PBE+U predicts that GeC2O6 [C222] (remark: doubtful) has a hole conductivity effective mass (directional harmonic mean) of 2.205 mₑ.